InSb (110) surface, otherwise clean, reaction PH3(g) + Cl* → PH2* + HCl(g) (exchange with a surface group; the molecule's H atom bonds to the surface group's Cl atom, and the rest of the molecule stays on the surface) at a surface In atom, H adsorbed on a neighbouring Sb atom, 1.80 nm² slab cell by r2SCAN+rVV10 (remark: the saddle may be that of another motion) → ΔZPE‡ (transition state minus adsorbed state) -0.08 eV, zero-point correction to E_TS, with the separated reactants as the zero of energy -0.01 eV
clean silicon (001) surface with a 2×1 reconstruction, reaction Si4H10(g) → Si2H5* + Si2H5* (dissociative adsorption; the two halves go to the two atoms of one dimer) at whichever two nearby dimer atoms give the lowest path (bare Si and bare Si), periodic surface cell, 2.36 nm² by r2SCAN+rVV10 → ΔZPE‡ (transition state minus adsorbed state) -0.02 eV, zero-point correction to E_TS, with the separated reactants as the zero of energy -0.02 eV, ZPE correction to the adsorption energy of the unreacted adsorbed state 0.01 eV, zero-point vibrational contribution to the energy of reaction, with the separated reactants as the zero of energy and the product as the final state 0.04 eV